With a learned potential, on slabs that it relaxed and DFT didn't, we obtain for MgIr2 in P63/mmc (face: (0 0 1)) a Wulff-averaged surface energy from slabs optimized by a machine learning interatomic potential without DFT relaxation of 2.26 J m-2, an area fraction of the dominant facet family in the Wulff shape (MLIP-relaxed slabs, no DFT relaxation) of 31 %, a flatness of the Wulff construction from slabs optimized with a machine-learned interatomic potential and not with DFT of 1, an equilibrium crystal shape (ECS) elongation from MLFF-relaxed slabs without DFT relaxation of 1.02, an ECS sphericity from MLFF-relaxed slabs without DFT relaxation of 0.98 and a {001} contribution to the surface area of the equilibrium crystal shape (ECS), from slabs optimized with an ML potential rather than DFT of 2 %. Calculations on HgIn2SnP4 in I-4, tetragonal with a learned potential, on slabs that it relaxed and DFT didn't yield a Wulff-averaged surface energy from slabs optimized by a machine learning interatomic potential without DFT relaxation of 0.84 J m-2, an area fraction of the dominant facet family in the Wulff shape (MLIP-relaxed slabs, no DFT relaxation) of 33 %, a flatness of the Wulff construction from slabs optimized with a machine-learned interatomic potential and not with DFT of 1, an equilibrium crystal shape (ECS) elongation from MLFF-relaxed slabs without DFT relaxation of 1.01 and an ECS sphericity from MLFF-relaxed slabs without DFT relaxation of 0.96. Calculations on Cs3V13O28F12 in I-43m, cubic with a learned potential, on slabs that it relaxed and DFT didn't yield a Wulff-averaged surface energy from slabs optimized by a machine learning interatomic potential without DFT relaxation of 0.18 J m-2, an area fraction of the dominant facet family in the Wulff shape (MLIP-relaxed slabs, no DFT relaxation) of 84 %, a flatness of the Wulff construction from slabs optimized with a machine-learned interatomic potential and not with DFT of 1, an equilibrium crystal shape (ECS) elongation from MLFF-relaxed slabs without DFT relaxation of 1 and an ECS sphericity from MLFF-relaxed slabs without DFT relaxation of 0.87. Calculations on Ti4C3Bi in P63/mmc, hexagonal with a learned potential, on slabs that it relaxed and DFT didn't yield a Wulff-averaged surface energy from slabs optimized by a machine learning interatomic potential without DFT relaxation of 1.24 J m-2, an area fraction of the dominant facet family in the Wulff shape (MLIP-relaxed slabs, no DFT relaxation) of 56 %, a flatness of the Wulff construction from slabs optimized with a machine-learned interatomic potential and not with DFT of 2.61, an equilibrium crystal shape (ECS) elongation from MLFF-relaxed slabs without DFT relaxation of 1 and an ECS sphericity from MLFF-relaxed slabs without DFT relaxation of 0.77. With a learned potential, on slabs that it relaxed and DFT didn't, we obtain for ZrSiBi in I4/mmm (face: (0 0 1)) a Wulff-averaged surface energy from slabs optimized by a machine learning interatomic potential without DFT relaxation of 1.13 J m-2, an area fraction of the dominant facet family in the Wulff shape (MLIP-relaxed slabs, no DFT relaxation) of 27 %, a flatness of the Wulff construction from slabs optimized with a machine-learned interatomic potential and not with DFT of 1.39, an equilibrium crystal shape (ECS) elongation from MLFF-relaxed slabs without DFT relaxation of 1, an ECS sphericity from MLFF-relaxed slabs without DFT relaxation of 0.93 and a {001} contribution to the surface area of the equilibrium crystal shape (ECS), from slabs optimized with an ML potential rather than DFT of 27 %. Calculations on LaCuSe2 in P21/c, monoclinic with a learned potential, on slabs that it relaxed and DFT didn't yield a Wulff-averaged surface energy from slabs optimized by a machine learning interatomic potential without DFT relaxation of 0.63 J m-2, an area fraction of the dominant facet family in the Wulff shape (MLIP-relaxed slabs, no DFT relaxation) of 40 %, a flatness of the Wulff construction from slabs optimized with a machine-learned interatomic potential and not with DFT of 1.22, an equilibrium crystal shape (ECS) elongation from MLFF-relaxed slabs without DFT relaxation of 1 and an ECS sphericity from MLFF-relaxed slabs without DFT relaxation of 0.90. With a learned potential, on slabs that it relaxed and DFT didn't, we obtain for Sc6Sn2B in Fm-3m, cubic (face: (1 0 0)) a Wulff-averaged surface energy from slabs optimized by a machine learning interatomic potential without DFT relaxation of 1.33 J m-2, an area fraction of the dominant facet family in the Wulff shape (MLIP-relaxed slabs, no DFT relaxation) of 62 %, a flatness of the Wulff construction from slabs optimized with a machine-learned interatomic potential and not with DFT of 1, an equilibrium crystal shape (ECS) elongation from MLFF-relaxed slabs without DFT relaxation of 1, an ECS sphericity from MLFF-relaxed slabs without DFT relaxation of 0.94 and a {100} contribution to the surface area of the equilibrium crystal shape (ECS), from slabs optimized with an ML potential rather than DFT of 18 %. With a learned potential, on slabs that it relaxed and DFT didn't, we obtain for NaLi11Cu6Sn5Ge in P3m1, trigonal a Wulff-averaged surface energy from slabs optimized by a machine learning interatomic potential without DFT relaxation of 0.69 J m-2, an area fraction of the dominant facet family in the Wulff shape (MLIP-relaxed slabs, no DFT relaxation) of 48 %, a flatness of the Wulff construction from slabs optimized with a machine-learned interatomic potential and not with DFT of 1.56, an equilibrium crystal shape (ECS) elongation from MLFF-relaxed slabs without DFT relaxation of 1 and an ECS sphericity from MLFF-relaxed slabs without DFT relaxation of 0.84. With a learned potential, on slabs that it relaxed and DFT didn't, we obtain for LiY3Sc4Si3Te in P4/nmm, tetragonal a Wulff-averaged surface energy from slabs optimized by a machine learning interatomic potential without DFT relaxation of 0.69 J m-2, an area fraction of the dominant facet family in the Wulff shape (MLIP-relaxed slabs, no DFT relaxation) of 64 %, a flatness of the Wulff construction from slabs optimized with a machine-learned interatomic potential and not with DFT of 3.5, an equilibrium crystal shape (ECS) elongation from MLFF-relaxed slabs without DFT relaxation of 1 and an ECS sphericity from MLFF-relaxed slabs without DFT relaxation of 0.71. Calculations on BaLaPd2 in Pmmn, orthorhombic with a learned potential, on slabs that it relaxed and DFT didn't yield a Wulff-averaged surface energy from slabs optimized by a machine learning interatomic potential without DFT relaxation of 0.61 J m-2, an area fraction of the dominant facet family in the Wulff shape (MLIP-relaxed slabs, no DFT relaxation) of 49 %, a flatness of the Wulff construction from slabs optimized with a machine-learned interatomic potential and not with DFT of 2.12, an equilibrium crystal shape (ECS) elongation from MLFF-relaxed slabs without DFT relaxation of 1.01 and an ECS sphericity from MLFF-relaxed slabs without DFT relaxation of 0.82. With a learned potential, on slabs that it relaxed and DFT didn't, we obtain for CsIn2Te4 in I422, tetragonal a Wulff-averaged surface energy from slabs optimized by a machine learning interatomic potential without DFT relaxation of 0.10 J m-2, an area fraction of the dominant facet family in the Wulff shape (MLIP-relaxed slabs, no DFT relaxation) of 98 %, a flatness of the Wulff construction from slabs optimized with a machine-learned interatomic potential and not with DFT of 1, an equilibrium crystal shape (ECS) elongation from MLFF-relaxed slabs without DFT relaxation of 1.7 and an ECS sphericity from MLFF-relaxed slabs without DFT relaxation of 0.80. With a learned potential, on slabs that it relaxed and DFT didn't, we obtain for Al2V4O13 in C2/m, monoclinic a Wulff-averaged surface energy from slabs optimized by a machine learning interatomic potential without DFT relaxation of 0.44 J m-2, an area fraction of the dominant facet family in the Wulff shape (MLIP-relaxed slabs, no DFT relaxation) of 60 %, a flatness of the Wulff construction from slabs optimized with a machine-learned interatomic potential and not with DFT of 2.54, an equilibrium crystal shape (ECS) elongation from MLFF-relaxed slabs without DFT relaxation of 1.29 and an ECS sphericity from MLFF-relaxed slabs without DFT relaxation of 0.72. With a learned potential, on slabs that it relaxed and DFT didn't, we obtain for CsCuTeS7 in P21 a Wulff-averaged surface energy from slabs optimized by a machine learning interatomic potential without DFT relaxation of 0.14 J m-2, an area fraction of the dominant facet family in the Wulff shape (MLIP-relaxed slabs, no DFT relaxation) of 28 %, a flatness of the Wulff construction from slabs optimized with a machine-learned interatomic potential and not with DFT of 1.2, an equilibrium crystal shape (ECS) elongation from MLFF-relaxed slabs without DFT relaxation of 1.14 and an ECS sphericity from MLFF-relaxed slabs without DFT relaxation of 0.90. With a learned potential, on slabs that it relaxed and DFT didn't, we obtain for Sr4Al6O13 in I-43m a Wulff-averaged surface energy from slabs optimized by a machine learning interatomic potential without DFT relaxation of 1.47 J m-2, an area fraction of the dominant facet family in the Wulff shape (MLIP-relaxed slabs, no DFT relaxation) of 44 %, a flatness of the Wulff construction from slabs optimized with a machine-learned interatomic potential and not with DFT of 1, an equilibrium crystal shape (ECS) elongation from MLFF-relaxed slabs without DFT relaxation of 1 and an ECS sphericity from MLFF-relaxed slabs without DFT relaxation of 0.98. With a learned potential, on slabs that it relaxed and DFT didn't, we obtain for KLiIn2S4 in I-42m (face: (0 0 1)) a Wulff-averaged surface energy from slabs optimized by a machine learning interatomic potential without DFT relaxation of 0.32 J m-2, an area fraction of the dominant facet family in the Wulff shape (MLIP-relaxed slabs, no DFT relaxation) of 62 %, a flatness of the Wulff construction from slabs optimized with a machine-learned interatomic potential and not with DFT of 1, an equilibrium crystal shape (ECS) elongation from MLFF-relaxed slabs without DFT relaxation of 1.13, an ECS sphericity from MLFF-relaxed slabs without DFT relaxation of 0.86 and a {001} contribution to the surface area of the equilibrium crystal shape (ECS), from slabs optimized with an ML potential rather than DFT of 25 %. With a learned potential, on slabs that it relaxed and DFT didn't, we obtain for BaRuSi in P4/nmm, tetragonal a Wulff-averaged surface energy from slabs optimized by a machine learning interatomic potential without DFT relaxation of 0.50 J m-2, an area fraction of the dominant facet family in the Wulff shape (MLIP-relaxed slabs, no DFT relaxation) of 68 %, a flatness of the Wulff construction from slabs optimized with a machine-learned interatomic potential and not with DFT of 5.1, an equilibrium crystal shape (ECS) elongation from MLFF-relaxed slabs without DFT relaxation of 1 and an ECS sphericity from MLFF-relaxed slabs without DFT relaxation of 0.63. Calculations on Ti3TaC4 in Pm-3m with a learned potential, on slabs that it relaxed and DFT didn't yield a Wulff-averaged surface energy from slabs optimized by a machine learning interatomic potential without DFT relaxation of 2.13 J m-2, an area fraction of the dominant facet family in the Wulff shape (MLIP-relaxed slabs, no DFT relaxation) of 100 %, a flatness of the Wulff construction from slabs optimized with a machine-learned interatomic potential and not with DFT of 1, an equilibrium crystal shape (ECS) elongation from MLFF-relaxed slabs without DFT relaxation of 1 and an ECS sphericity from MLFF-relaxed slabs without DFT relaxation of 0.81. With a learned potential, on slabs that it relaxed and DFT didn't, we obtain for Hf8PdZn2Tl2 in I4/mmm, tetragonal a Wulff-averaged surface energy from slabs optimized by a machine learning interatomic potential without DFT relaxation of 1.25 J m-2, an area fraction of the dominant facet family in the Wulff shape (MLIP-relaxed slabs, no DFT relaxation) of 51 %, a flatness of the Wulff construction from slabs optimized with a machine-learned interatomic potential and not with DFT of 2.33, an equilibrium crystal shape (ECS) elongation from MLFF-relaxed slabs without DFT relaxation of 1 and an ECS sphericity from MLFF-relaxed slabs without DFT relaxation of 0.82. Calculations on NaAl2O2N in P63/mmc, hexagonal (face: (0 0 1)) with a learned potential, on slabs that it relaxed and DFT didn't yield a Wulff-averaged surface energy from slabs optimized by a machine learning interatomic potential without DFT relaxation of 1.57 J m-2, an area fraction of the dominant facet family in the Wulff shape (MLIP-relaxed slabs, no DFT relaxation) of 41 %, a flatness of the Wulff construction from slabs optimized with a machine-learned interatomic potential and not with DFT of 1, an equilibrium crystal shape (ECS) elongation from MLFF-relaxed slabs without DFT relaxation of 1.09, an ECS sphericity from MLFF-relaxed slabs without DFT relaxation of 0.91 and a {001} contribution to the surface area of the equilibrium crystal shape (ECS), from slabs optimized with an ML potential rather than DFT of 25 %. Calculations on CuTi3N2 in P63/mmc, hexagonal with a learned potential, on slabs that it relaxed and DFT didn't yield a Wulff-averaged surface energy from slabs optimized by a machine learning interatomic potential without DFT relaxation of 2.09 J m-2, an area fraction of the dominant facet family in the Wulff shape (MLIP-relaxed slabs, no DFT relaxation) of 48 %, a flatness of the Wulff construction from slabs optimized with a machine-learned interatomic potential and not with DFT of 1, an equilibrium crystal shape (ECS) elongation from MLFF-relaxed slabs without DFT relaxation of 1.08 and an ECS sphericity from MLFF-relaxed slabs without DFT relaxation of 0.93. Calculations on KLa4In2N3 in R-3m with a learned potential, on slabs that it relaxed and DFT didn't yield a Wulff-averaged surface energy from slabs optimized by a machine learning interatomic potential without DFT relaxation of 0.51 J m-2, an area fraction of the dominant facet family in the Wulff shape (MLIP-relaxed slabs, no DFT relaxation) of 46 %, a flatness of the Wulff construction from slabs optimized with a machine-learned interatomic potential and not with DFT of 1.87, an equilibrium crystal shape (ECS) elongation from MLFF-relaxed slabs without DFT relaxation of 1 and an ECS sphericity from MLFF-relaxed slabs without DFT relaxation of 0.84. Calculations on indium orthotantalate in P4/m, tetragonal with a learned potential, on slabs that it relaxed and DFT didn't yield a Wulff-averaged surface energy from slabs optimized by a machine learning interatomic potential without DFT relaxation of 0.70 J m-2, an area fraction of the dominant facet family in the Wulff shape (MLIP-relaxed slabs, no DFT relaxation) of 59 %, a flatness of the Wulff construction from slabs optimized with a machine-learned interatomic potential and not with DFT of 1, an equilibrium crystal shape (ECS) elongation from MLFF-relaxed slabs without DFT relaxation of 1.77 and an ECS sphericity from MLFF-relaxed slabs without DFT relaxation of 0.86. Calculations on Pr4Ru3Rh12Hg9B8 in C2/m, monoclinic with a learned potential, on slabs that it relaxed and DFT didn't yield a Wulff-averaged surface energy from slabs optimized by a machine learning interatomic potential without DFT relaxation of 1.05 J m-2, an area fraction of the dominant facet family in the Wulff shape (MLIP-relaxed slabs, no DFT relaxation) of 57 %, a flatness of the Wulff construction from slabs optimized with a machine-learned interatomic potential and not with DFT of 2.53, an equilibrium crystal shape (ECS) elongation from MLFF-relaxed slabs without DFT relaxation of 1.01 and an ECS sphericity from MLFF-relaxed slabs without DFT relaxation of 0.78. Calculations on Ca2NdCd2 in P4/mbm, tetragonal (face: (0 0 1)) with a learned potential, on slabs that it relaxed and DFT didn't yield a Wulff-averaged surface energy from slabs optimized by a machine learning interatomic potential without DFT relaxation of 0.81 J m-2, an area fraction of the dominant facet family in the Wulff shape (MLIP-relaxed slabs, no DFT relaxation) of 22 %, a flatness of the Wulff construction from slabs optimized with a machine-learned interatomic potential and not with DFT of 1.05, an equilibrium crystal shape (ECS) elongation from MLFF-relaxed slabs without DFT relaxation of 1, an ECS sphericity from MLFF-relaxed slabs without DFT relaxation of 0.98 and a {001} contribution to the surface area of the equilibrium crystal shape (ECS), from slabs optimized with an ML potential rather than DFT of 7 %.